Computed values

Within harmonic transition-state theory on rev-vdW-DF2, Ru(CH2CHCHCH2)* + O* → Ru(CH2CHCHCH)* + OH* on Ru(10-11) (remark: this method missed its lab check on barriers) is found to have a log₁₀(k1/s⁻¹), forward step, per site with θ = 1 for each adsorbed reactant, T = 200 °C of -0.1, a log₁₀(k1/s⁻¹), forward step, per site with θ = 1 for each adsorbed reactant, T = 300 °C of 2.2, a log₁₀(k1/s⁻¹), forward step, per site with θ = 1 for each adsorbed reactant, T = 400 °C of 3.8 and a log10 of the reverse reaction rate per site in s⁻¹ at unit coverages and 300 °C of 3.9.
*MoOF4 → *MoOF3 + *F over Mo(111) was studied in harmonic transition-state theory on RPBE//rev-vdW-DF2 (remark: it probably has a faster way to split), where its log10 of the forward rate coefficient in s⁻¹ at 200 °C equals 11.8, its log10 of the forward rate coefficient in s⁻¹ at 300 °C equals 12.0, its log10 of the forward rate coefficient in s⁻¹ at 400 °C equals 12.2, its log10 of the reverse reaction rate per site in s⁻¹ at unit coverages and 300 °C equals 0.2 and its log10 of the fraction of gas-phase collisions with the surface that lead to reaction at 300 °C equals 0.0.